DFT results

Compound	Symmetry	Functional	DOS at EF [per eV per atom]
Sc5Ga2Te2	Cmce	r²SCAN	0.42
AgAuZnAl	F4̄3m	r²SCAN	0.18
CaHfPt	P4/nmm	r²SCAN	0.77
CaMgIr	P6̄2m	r²SCAN	0.44